{"formula": "InSc₂YN₄", "sg": "P4mm", "case": "under biaxial strain of +2.25% in the (001) plane", "xc": "HSE", "calculated band gap [eV]": 1.48}
{"formula": "PbRhNb", "sg": "F4̄3m", "xc": "GGA-PBEsol", "remark": "doubtful", "static permittivity": 35.6}
{"formula": "O", "sg": "Cmcm", "xc": "HSE06+D3", "calculated band gap [eV]": 2.27}
{"formula": "zinc-blende beryllium selenide", "sg": "F4̄3m", "case": "under biaxial strain of +2.4% in the (111) plane", "xc": "HSE", "calculated band gap [eV]": 3.43, "experiment": "unstrained BeSe (F-43m): band gap 4.2 eV"}
{"formula": "ScYO₂H₂", "sg": "P4̄m2", "xc": "MACE-MPA-0 (machine-learned potential)", "energy of formation [eV/atom]": -2.37}
{"formula": "In2Al2NSb3", "sg": "Amm2", "xc": "GGA-PBEsol", "remark": "without LO-TO splitting", "top optical phonon [cm-1]": 883}
{"formula": "ZnSiSe₃", "sg": "R3̄", "xc": "DFT-LDA", "remark": "doubtful: it relaxed to a cell whose proportions differ from the given one's by over 8%", "volume [Å³/atom]": 20.2}
{"formula": "Ni2MoWGe4Si4", "sg": "C222", "case": "on the lattice of Ti2MoWGe4Si4", "xc": "r²SCAN", "remark": "doubtful: the cells may differ in a second way, such as a distortion that only some of them made, so their differences needn't come from the stated change", "lowest optical phonon at the zone centre (negative if imaginary) [cm⁻¹]": -110.3}
{"formula": "lonsdaleite silicon", "case": "under biaxial strain of +1.5% in the (0001) plane", "xc": "rMS-RPBEl", "energy relative to the unstrained cell [meV/atom]": 6.539, "mean in-plane stress, positive in tension [GPa]": 3.355}
{"formula": "Al₂Ti", "sg": "Cmcm", "case": "lattice parameters set to MoAl₂ values", "xc": "HSEsol", "density of states within about 0.2 eV of the Fermi level [states/eV per atom]": 0.461}
{"formula": "Mg₄CsPAs₂", "sg": "P4/mmm", "xc": "r²SCAN", "hole mass (harmonic mean over directions) [m_e]": 1.013}
{"formula": "Nb₂Ca₃O₈", "sg": "C2/m", "xc": "r²SCAN", "remark": "without LO-TO splitting", "top optical phonon [cm-1]": 838}